DFT results

When a neutral Mg vacancy (site 2 of 2) in Mg2CdZnO4 (P4/mmm) (32-atom cell) is calculated with DFT (LDA) (remark: doubtful), the net magnetic moment of the simulation cell (spin only) is 0.000 μ_B.

When Sb substituting for Te (next to 1 Cd and 3 Zn) in MgCd2ZnTe4 (R3m) (1 in 16) is calculated with PBEsol+D3(BJ) (remark: doubtful), the net magnetic moment of the simulation cell (spin only) is 0.210 μ_B and the largest local spin magnetic moment μ_spin is 0.057 μ_B.

We ran optB88-vdW on Pb substituting for Al (site 3 of 3) in Al4CO4 (Cmc21) (3.12% Pb) and found that its net magnetic moment of the simulation cell (spin only) is 1 μ_B and its largest local spin magnetic moment μ_spin is 0.257 μ_B.

When a S_F center (4-fold site) in Rb2KMnF6 (No. 87) (sublattice concentration 1/18) is calculated with DFT (r2SCAN), the net magnetic moment of the simulation cell (spin only) is 11 μ_B and the largest local spin magnetic moment μ_spin is 3.424 μ_B.

When a V_Se^{0} center (site 2 of 5) in ordered HfS0.5Se1.25Te0.25 (No. 6) (48 atoms/cell) is calculated with r2SCAN+D3(BJ)-ATM (remark: doubtful: the moment doesn't fit the electron count, so bands are partly filled on this k-mesh), the net magnetic moment of the simulation cell (spin only) is 0.500 μ_B and the largest local spin magnetic moment μ_spin is 0.057 μ_B.

We ran TPSS on a Na_Hf center in HfSiO4 (hafnium silicate) (No. 141) (16.7% Na-doped) (remark: doubtful: the moment doesn't fit the electron count, so bands are partly filled on this k-mesh) and found that its net magnetic moment of the simulation cell (spin only) is 2.807 μ_B and its largest local spin magnetic moment μ_spin is 0.404 μ_B.

We ran TASK on a V_Se^{0} center (site 2 of 5) in Hf2SnSSe5 (No. 156) (36 atoms/cell) (remark: doubtful: the moment doesn't fit the electron count, so bands are partly filled on this k-mesh) and found that its net magnetic moment of the simulation cell (spin only) is 1.849 μ_B and its largest local spin magnetic moment μ_spin is 0.334 μ_B.

When a V_I^{0} center (site 3 of 4) in BiI (bismuth monoiodide) (No. 2) (32 atoms/cell) is calculated with DFT (LDA), the net magnetic moment of the simulation cell (spin only) is 0.995 μ_B and the largest local spin magnetic moment μ_spin is 0.508 μ_B.

We ran DFT (r2SCAN) on N substituting for O (site 2 of 3) in Pb3Hf2SnO9 (P3m1) (1 in 18) and found that its net magnetic moment of the simulation cell (spin only) is 1 μ_B and its largest local spin magnetic moment μ_spin is 0.682 μ_B.

When a Se_Ni center in 2H-barium nickelate (No. 194) (sublattice concentration 1/6) is calculated with DFT (PBEsol), the net magnetic moment of the simulation cell (spin only) is 2 μ_B and the largest local spin magnetic moment μ_spin is 0.657 μ_B.

We ran DD-RSH-CAM on P substituting for Te (site 2 of 2) in InGa2TeSe2 (P3m1) (1 in 8) (remark: doubtful) and found that its net magnetic moment of the simulation cell (spin only) is 1 μ_B.

When a v_I^{0} center in CsVI3 (No. 194) (30 atoms/cell) is calculated with r2SCAN+D3(BJ) (remark: not the ground state), the net magnetic moment of the simulation cell (spin only) is 19 μ_B and the largest local spin magnetic moment μ_spin is 3.001 μ_B.

When a Cu_i^{0} center in CuZnP2O7 (No. 5) (33 atoms/cell) is calculated with r2SCAN+D4, the net magnetic moment of the simulation cell (spin only) is 2 μ_B and the largest local spin magnetic moment μ_spin is 0.549 μ_B.

We ran rVV10 on a Zn_Ge center in orthorhombic copper germanate (sublattice concentration 1/8) (remark: not the ground state) and found that its net magnetic moment of the simulation cell (spin only) is 6 μ_B and its largest local spin magnetic moment μ_spin is 0.593 μ_B.

When a Li_i^{0} center in In2GaBP4 (No. 6) (32 atoms/cell) is calculated with RS-DDH (remark: doubtful), the net magnetic moment of the simulation cell (spin only) is 1 μ_B.

We ran DFT (PBEsol) on a N_O center (next to 3 Ga) in ZnGa2GeO6 (No. 164) (sublattice concentration 1/24) and found that its net magnetic moment of the simulation cell (spin only) is 1 μ_B and its largest local spin magnetic moment μ_spin is 0.122 μ_B.

We ran hybrid DFT (HSE06) on Ni substituting for Sn in L12 Pt3Sn (Pm-3m) (1 in 8) (remark: doubtful) and found that its net magnetic moment of the simulation cell (spin only) is 3.615 μ_B.

We ran DFT (PBEsol) on an In_V center in BaVF6 (No. 166) (25% In-doped) and found that its net magnetic moment of the simulation cell (spin only) is 2 μ_B and its largest local spin magnetic moment μ_spin is 0.558 μ_B.

When a Sb_Te center (site 2 of 2) in ordered BaSe0.25Te0.75 (No. 47) (sublattice concentration 1/12) is calculated with DFT (r2SCAN), the net magnetic moment of the simulation cell (spin only) is 1 μ_B and the largest local spin magnetic moment μ_spin is 0.590 μ_B.

We ran r2SCAN+rVV10 on a Cd_Cu center in KCuS (No. 62) (sublattice concentration 1/8) and found that its net magnetic moment of the simulation cell (spin only) is 1 μ_B and its largest local spin magnetic moment μ_spin is 0.151 μ_B.

We ran r2SCAN+D3(BJ)-ATM on a F_i^{0} center in ordered BaZr0.5Ti0.5O3 (No. 225) (30 atoms/cell) and found that its net magnetic moment of the simulation cell (spin only) is 1 μ_B and its largest local spin magnetic moment μ_spin is 0.564 μ_B.

When an O_N center (next to 4 B) in AlBN2 (No. 21) (+3% (110) biaxial strain ({100} of the parent cubic lattice), 1 out of 16 replaced) is calculated with DFT (LDA) (remark: doubtful), the net magnetic moment of the simulation cell (spin only) is 0.000 μ_B and the largest local spin magnetic moment μ_spin is 0.000 μ_B.

When a F_i^{0} center in artroeite (H2PbAlO2F3) (36 atoms/cell) is calculated with MS0, the net magnetic moment of the simulation cell (spin only) is 1 μ_B and the largest local spin magnetic moment μ_spin is 0.319 μ_B.

We ran DFT (r2SCAN) on a P_O center in alpha-cristobalite germanium dioxide (No. 92) (sublattice concentration 1/16) and found that its net magnetic moment of the simulation cell (spin only) is 1 μ_B and its largest local spin magnetic moment μ_spin is 0.482 μ_B.